[r2SCAN] FeSbSe (P2_1/c), at a temperature of 600 K: phonon frequency at which cumulative κ_lat reaches 50% of the total = 71 cm^-1, phonon frequency at which cumulative κ_lat reaches 90% of the total = 137 cm^-1